First-principles data

We ran r2SCAN meta-GGA on orthorhombic CrY$_3$C$_3$ (space group Cmcm, orthorhombic) and found that its N(E$_F$) is 0.32 per eV per atom. We ran r2SCAN meta-GGA on tetragonal RhMnLaP$_2$ (space group I$\bar{4}$m2, tetragonal) and found that its plasma frequency is 1.63 eV, its root-mean-square Fermi velocity is 1.85 ×10⁵ m/s, its resistivity–mean free path product (ρλ) is 37.5 ×10⁻¹⁶ Ω m², its smallest intraband plasma frequency is 1.51 eV, its plasma frequency along the direction where it is highest is 1.85 eV and its resistivity × MFP along the best axis is 31.5 ×10⁻¹⁶ Ω m². We ran r2SCAN meta-GGA on rhombohedral CuPd$_3$Sr$_2$ (space group R$\bar{3}$m, rhombohedral) and found that its orbital-resolved DOS at E$_F$ for Sr 4d (eV⁻¹ per Sr atom) is 0.37, its orbital-resolved DOS at E$_F$ for Pd 4d (eV⁻¹ per Pd atom) is 0.17 and its orbital-resolved DOS at E$_F$ for Cu 3d (eV⁻¹ per Cu atom) is 0.10. We ran r2SCAN meta-GGA on the 193Ir Mössbauer spectrum of cubic Ir$_4$ZrMg$_3$ (space group Im$\bar{3}$m, cubic) and found that its Ir isomer shift δ (vs. Ir metal) is 0.16 mm/s. We ran r2SCAN meta-GGA on O3-type sodium titanium disulfide and found that its average partial charge on sodium by Bader partitioning is 0.86 e, its average partial charge on titanium by Bader partitioning is 1.74 e and its average partial charge on sulfur by Bader partitioning is -1.30 e. When Nb4Pt5Sn5 (space group I-4) is calculated with r2SCAN meta-GGA, the shear elastic modulus is 58.0 GPa, the E-modulus is 154 GPa, the Poisson's ratio ν is 0.33, the calculated density is 10.7 g/cm³, the bulk modulus is 150 GPa and the universal anisotropy factor A$_U$ is 0.26. When monoclinic Au$_3$AgSr$_2$ (space group Cm, monoclinic) is calculated with r2SCAN meta-GGA, the cell volume per atom is 24.8 Å3/atom. When BiCe₃O₄ (space group P4/mmm) is calculated with HSE06 hybrid DFT, the highest Ce on-site moment magnitude within atom-centered spheres is 0.82 μB.